DFT results

[r2SCAN] Hf5BN4 (space group R-3m): intrinsic resistivity at 300 K = 27.8 μΩ cm
[HSE06] shirokshinite (K0.5Na0.5MgSi2O5F): theoretical band gap = 7.27 eV
[r2SCAN+rVV10] bixbyite indium sesquioxide: ρ_calc = 7.10 g cm⁻³, energy relative to competing phases = -530 meV per atom, energy of cohesion = 4.68 eV per atom [experiment: density = 7040 kg/m³ (cubic), cohesive energy = 2152 kJ/mol (cubic, atomization energy at 0 K)]
[r2SCAN+rVV10] BaZn3Al2(112) slab (space group Cmcm): work function = 3.28 eV
[r2SCAN] Mg5NiO6 (space group C2/m): volume per atom = 9.2 Å^3/atom
[r2SCAN+rVV10] Mo2TeSe3 (space group P3m1): magnetic moment per atom = 0.00 μB/atom
[r2SCAN+rVV10] PbTaSe2 (space group P-6m2): E_form = -0.71 eV per atom
[r2SCAN+rVV10] Na5Tm4Si4O16F (space group I-4): ρ_calc = 5.68 g cm⁻³, energy relative to competing phases = -3 meV per atom
[r2SCAN] Sc3ZrO (space group R3m): E_form = -1.22 eV per atom
[HSE06] alarsite (aluminium arsenate), temperature: 300: lattice thermal conductivity along the c axis at 300 K (BTE, HSE06) = 5.76 W/(m·K)
[r2SCAN+rVV10] ordered Mg0.25Cd0.75Se (space group P-43m): lattice contribution to the thermal conductivity along a at 300 K (Boltzmann transport, r2SCAN functional) = 4.73 W/(m·K), κL along b at 300 K (r2SCAN, phonon BTE) = 4.73 W/(m·K), c-axis phonon thermal conductivity κph at T = 300 K (Boltzmann transport equation, r²SCAN meta-GGA) = 4.73 W/(m·K), cutoff MFP giving half of the total lattice thermal conductivity at 300 K by the BTE with the r2SCAN meta-GGA = 100.6 nm, r2SCAN-BTE orientationally averaged lattice thermal conductivity at 300 K in the isotopically pure limit = 4.80 W/(m·K), fractional four-phonon contribution to the inverse lifetime of heat-carrying phonons at 300 K from Boltzmann transport theory at the r2SCAN level = 25.5 %
[Meep, on r2SCAN] BaGdMo2N5 (space group P4/mmm): photomask dense-line image contrast = 99.6 %, reticle-induced offset in best focus between two pitches = 6.6 nm